First-principles data

ferroelectric orthorhombic hafnium oxide, W substituting for Hf (WHf), μ_tot(q = -3) = 1 μB, μ_tot(q = -4) = 0 μB; DD-r2SCAN; mass-weighted atomic displacement between the relaxed -3 and -4 charge states: 7.78 amu^½ Å; max. atomic displacement, -3/-4: 0.48 angstrom
TiO2 (amorphous), reaction Ti-O + HBr → Ti-Br + H-O of one molecule with one Ti-O bond, single 1.92 Å bond picked for low TS energy, attacked Ti 5-fold coordinated by O, leaving O 3-fold coordinated by Ti with its other bonds at 101° and 131° to this one; r2SCAN on r2SCAN+rVV10 geometries (remark: the same calculation in r2SCAN+rVV10 missed its lab check on reaction energies; a learned potential made the glass; other bonds change too; the search is unsure in glasses with a metal; the molecule falls apart with no barrier; the attacked bond doesn't fully break); reaction energy relative to the gas-phase molecule and the pristine glass (negative = exothermic): 0.53 eV
vapor-phase oxidative addition (OA) step Pt(CH2CHCH2)2 + CH3OH → PtH(CH2CHCH2)2(CH3O); transition-state theory with Eckart tunneling on PBE0-D3(BJ)//ωB97X-D3(BJ) (remark: the same calculation in ωB97M-V missed its lab check on rates; may be far slower at low pressure); log10 of the high-pressure-limit rate constant (cm³ molecule⁻¹ s⁻¹) at 100 °C: -39.7; log10 of the high-pressure-limit rate constant (cm³ molecule⁻¹ s⁻¹) at 200 °C: -34.2; log10 of the high-pressure-limit rate constant (cm³ molecule⁻¹ s⁻¹) at 300 °C: -30.6; log10 of the high-pressure-limit rate constant (cm³ molecule⁻¹ s⁻¹) at 400 °C: -28.0
zinc-blende ZnSe, H in an interstitial position (H(i)), net charge +1 e; HSE (remark: its small supercell probably lowers the symmetry; rough, as an atom is too loosely held to be harmonic); H–Se stretching force constant for the nearest Se atom: 20.5 eV/Å²; H–Zn stretching force constant for the nearest Zn atom: 0.0 eV/Å²; bond-stretching force constant between hydrogen and each of its 2nd to 4th closest zinc atoms: 0.2 eV/Å²
Al3 In1 P4 in P-43m, Ni substituting for Al (NiAl), ordered alloy; r²SCAN (remark: this charge state isn't settled); nickel Bader net charge at a total defect charge of +1: 0.30 e
zinc-blende gallium phosphide in F-43m, Ga on the P site (GaP), charge +1, spin 3/2, about Td symmetry, nucleus: P with 4 Ga at 2.34 to 2.37 Å, 3.88 Å from the atom with the most spin, mean of 12 alike; DD-PBE0 on HSE06 geometries (remark: the ground state is unsure; the isotropic part lacks core polarization); ³¹P isotropic hyperfine interaction a_iso: 15.6 MHz; anisotropic part of the ³¹P hyperfine tensor, (A∥ − a_iso)/2: 7.14 MHz
S substituting for Se beside an empty Se site in the other Se sublayer of an unsupported 2H-WSe2 monolayer; HSE (remark: a lower bound, as the guest's own compounds aren't counted; not checked against measurements); formation enthalpy of the neutral defect, ΔH_f(q = 0), W-rich, S chemical potential set by α-S: 0.49 eV; formation enthalpy of the neutral defect, ΔH_f(q = 0), Se-rich, S chemical potential set by α-S: 2.44 eV
gas-phase reaction Hf(NiPr2)(OMe)3 → Hf(OMe)3 + NiPr2; a collision-limit estimate on ωB97M-V//PBE0-D3(BJ) (remark: not checked against measurements); upper bound on log10(k∞/s⁻¹) at 200 °C: -21.0; upper bound on log10(k∞/s⁻¹) at 300 °C: -13.7; upper bound on log10(k∞/s⁻¹) at 400 °C: -8.5